Simulation summary

Formula	Symmetry	System	Theory	Result
LaYS₃	P2₁/m, no. 11	-	TASK	calculated band-gap energy 1.88 eV
Ca₂Pd₆Ga	C2/m, no. 12	(001)-oriented surface, 17.6 Å film	DFT-HSE06	mean density of states in a window of roughly ±0.2 eV centred on EF 0.252 states/eV per atom
KNCO	R3m, no. 160	-	r²SCAN+rVV10	volume per atom 19.2 Å³ per atom
RuCo8S8	I4/mmm	Cl substituting for S (4-fold site), 1 in 16	DFT-PBEsol	substitution energy 1.08 eV
SiGe	P3m1	Sb substituting for Ge (site 1 of 3), 1 in 12	DFT-r2SCAN	a 3.958 Å; unit cell dimension c 9.622 Å; mean distance between the dopant and its 4 nearest neighbours 2.600 Å; volume change per atom 1.984 %
YScCu₂Ga₂	P3̄m1, no. 164	substitutional aluminum on the gallium site, 1 in 12	DFT-r2SCAN	mean density of states in a window of roughly ±0.4 eV centred on EF 0.470 states/eV per atom
SnGe7Se3Te5	Pm	neutral Ge vacancy (site 4 of 7), 32-atom cell	DFT-r2SCAN	mean radial shift ⟨Δr⟩ of the defect's first neighbours (negative if inward) 0.046 Å; maximum displacement of a host atom from its unrelaxed position 0.370 Å
ZrCoSi	P4/nmm, no. 129	substitutional arsenic on the silicon site, 1 in 8	DFT-r2SCAN	mean density of states in a window of roughly ±0.4 eV centred on EF 0.615 states/eV per atom